First-principles data

amorphous In-Ga-Zn-O (In:Ga:Zn = 2:1:2), O atom (bonded to 1 In, 1 Ga and 2 Zn; to 1 Ga and 2 Zn without the defect; 2.94 Å from the defect) at two interstitial H from a split H2 (charge 0; as one H on metal and a hydroxyl; the metals nearest to either H are Zn at 1.6 Å, In at 2.7 Å, In at 2.8 Å, Zn at 2.8 Å and In at 3.1 Å) by DFT (r2SCAN) (remark: not checked against measurements; a learned potential made the glass; with the core hole its sign may differ) => initial-state ΔBE(O 1s) vs. the O mean in the defect-free film 0.35 eV, initial-state chemical shift of the O 1s XPS binding energy from the same atom's defect-free value -0.01 eV
amorphous ternary oxide containing gallium and zinc in a mole ratio of 1 to 5, O atom (bonded to 4 Zn; 3.09 Å from the defect) at interstitial H (charge -1; as a hydroxyl; nearest metals Zn at 2.2 Å, Zn at 2.4 Å, Zn at 2.4 Å, Zn at 2.4 Å and Zn at 2.8 Å) by DFT (r2SCAN) (remark: not checked against measurements; a learned potential made the glass; it may ionize in a larger cell; metals trap two of the electrons, and in HSE06 such forms are almost never as stable as charge +1; includes a lasting rearrangement of the glass; without the cell's charged background, about 0.2 eV higher per unit of positive charge; with the core hole its sign may differ) => initial-state ΔBE(O 1s) vs. the O mean in the defect-free film -0.05 eV, initial-state chemical shift of the O 1s XPS binding energy from the same atom's defect-free value -0.01 eV